Computed values

gaseous [(AlMe2(OiPr))2]⁺, doublet, cation of: isopropoxodimethylaluminium dimer / ωB97X-D3(BJ) / distance between the Al atoms: 2.760 Å / distance between the closest pair of aluminum and carbon atoms: 1.930 Å / distance between the closest pair of aluminum and oxygen atoms: 1.758 Å
cubic copper (Fm-3m, #225), substitutional Al-Al pair on Cu sites, 108 atoms in the defect-free supercell / r2SCAN meta-GGA / Al–Al separation in the most stable configuration found: 3.58 Å
gaseous [(AlMe2Cl)2]⁻, doublet, rearranged, anion of: chlorodimethylaluminium dimer / ωB97X-D3(BJ) / distance between the Al atoms: 2.779 Å / distance between the closest pair of aluminum and carbon atoms: 1.976 Å / distance between the closest pair of aluminum and chlorine atoms: 2.197 Å
gaseous [Al(NMe2)3]2, name: tris(dimethylamido)aluminium dimer / ωB97X-D3(BJ) / distance between the Al atoms: 2.775 Å / distance between the closest pair of aluminum and nitrogen atoms: 1.800 Å